First-principles data

| Crystal | Symmetry | Case | Theory | Result |
|---|---|---|---|---|
| Mg$_4$MnTe$_4$S | I$\bar{4}$, tetragonal | - | r2SCAN+rVV10 | formation enthalpy -1.03 eV/atom |
| K$_3$FeO$_4$ | P2$_1$2$_1$2$_1$, orthorhombic | - | r2SCAN+U | elastic shear modulus 14 GPa; modulus of elasticity in tension 36 GPa |
| NaSn$_2$As$_2$ | R$\bar{3}$m, rhombohedral | - | r²SCAN | Fermi velocity (RMS average) 4.72 10⁵ m/s; a-axis plasma frequency 2.99 eV; ħω_p,b 2.99 eV; Drude plasma frequency for E ∥ c 1.93 eV |
| Ba6NiHf5O18 | R-3m | - | HSE06 | calculated E$_{gap}$ 3.10 eV |
| Zn$_3$Al$_5$SiSb$_3$Te$_4$ | Pm, monoclinic | - | HSE06 | calculated E$_{gap}$ 1.75 eV |
| BaRu$_2$H$_6$ | Fd$\bar{3}$m, cubic | - | r²SCAN | formation enthalpy -0.32 eV/atom |
| SrPt$_2$O$_4$ | P4$_2$/mmc, tetragonal | - | r²SCAN | cell volume per atom 14.9 A^3/atom |
| Cu$_2$MgIn$_2$S$_5$ | Cm, monoclinic | - | r²SCAN | lattice thermal conductivity along the a axis at 300 K from the Boltzmann transport equation with r2SCAN 5.11 W/m-K; phonon thermal conductivity along b at 300 K from r²SCAN Boltzmann transport calculations 6.24 W/m-K; phonon thermal conductivity along the c axis at 300 K from r2SCAN Boltzmann transport calculations 5.23 W/m-K; phonon mean free path at 50% cumulative lattice thermal conductivity at 300 K (BTE, r2SCAN) 145.7 nm; directionally averaged lattice thermal conductivity κ$_l$ at 300 K for a monoisotopic composition (Peierls–Boltzmann equation, r2SCAN) 5.55 W/m-K; fractional four-phonon contribution to the inverse lifetime of heat-carrying phonons at 300 K from Boltzmann transport theory at the r2SCAN level 17.4 % |
| MoSCl | F-43m | - | r2SCAN+rVV10 | elastic shear modulus 43 GPa; modulus of elasticity in tension 106 GPa |
| BaScSb$_2$ | P2$_1$/c, monoclinic | - | optB86b-vdW | formation enthalpy -0.99 eV/atom |
| ordered Ga$_{0.5}$Al$_{0.5}$N | Pmc2$_1$, orthorhombic | - | the Bethe-Salpeter equation (on r2SCAN's bands) | BSE-calculated electron–hole binding energy of the lowest-lying spin-singlet exciton 0.144 eV; f$_{osc}$ (first bright exciton, optimal polarization) 1.0 per nm³; first bright exciton's total oscillator strength 0.32 per nm³; energy of the first non-dark singlet exciton relative to the lowest singlet 0.000 meV; energy of the first bright exciton relative to the lowest singlet exciton 0.000 meV |
| ordered Cs$_{1.5}$K$_{0.5}$HfO$_3$ | Ama2, orthorhombic | temperature: 300 | HSE06 | c-axis lattice thermal conductivity at 300 K from the Boltzmann transport equation with HSE06 0.53 W/m-K |
| Sn(OH)N | Cmc2$_1$, orthorhombic | - | HSE06+D3 | calculated E$_{gap}$ 2.03 eV |
| Hg$_2$AsF$_6$ | P321, trigonal | - | r2SCAN+rVV10 | formation enthalpy -1.87 eV/atom |
| TaW$_2$B | Cmcm, orthorhombic | (131)-oriented surface | r²SCAN | E$_{surf}$ 3.42 J/m^2 |
| AlSiS$_3$ | Cmc2$_1$, orthorhombic | - | MPB, on r2SCAN with the gap of HSE06 | minimum wavelength for anomalous GVD in a waveguide 607 nm |